First-principles data

r²SCAN+rVV10 predicts that polar orthorhombic (Pca21) Hf0.5Zr0.5O2 with Al on 12.5% of the cation sites, Ce on 6.25% of the cation sites and compensating vacancies on 3.12% of the O sites (stress-free, one quasi-random Hf13Zr13Al4Ce2O62 cell, single domain, axis 1 the long one and 3 along the polarization as counted from fluorite) (remark: not checked against measurements) has an elastic constant C11 of 315 GPa, an elastic constant C22 of 341 GPa, an elastic constant C33 of 351 GPa, an elastic constant C23 of 111 GPa, an elastic constant C13 of 97 GPa and an elastic constant C12 of 123 GPa.

r²SCAN+rVV10 predicts that Sb-doped wurtzite GaN with Sb on 8.33% of cation sites (stress-free, one quasi-random Ga44Sb4N48 cell, single domain) (remark: not checked against measurements) has an elastic constant C11 of 302 GPa, an elastic constant C12 of 115 GPa, an elastic constant C13 of 102 GPa, an elastic constant C33 of 355 GPa and an elastic constant C44 of 86 GPa.

LDA predicts that wurtzite GaN with Sc on 33.3% of the cation sites ((0001) film at -3% biaxial strain, one quasi-random Ga32Sc16N48 cell, single domain) (remark: not checked against measurements) has an elastic constant C11 of 311 GPa, an elastic constant C12 of 168 GPa, an elastic constant C13 of 142 GPa, an elastic constant C33 of 313 GPa and an elastic constant C44 of 58 GPa.

r²SCAN+rVV10 predicts that Hf$_{0.5}$Zr$_{0.5}$O$_2$:Si (polar orthorhombic, Pca2_1) with Si on 6.25% of cation sites and 1.56% of O sites vacant, the vacancies uncompensated (stress-free, one quasi-random Hf15Zr15Si2O63 cell, single domain, axis 1 the long one and 3 along the polarization as counted from fluorite) (remark: not checked against measurements) has an elastic constant C11 of 311 GPa, an elastic constant C22 of 387 GPa, an elastic constant C33 of 392 GPa, an elastic constant C23 of 137 GPa, an elastic constant C13 of 99 GPa and an elastic constant C12 of 127 GPa.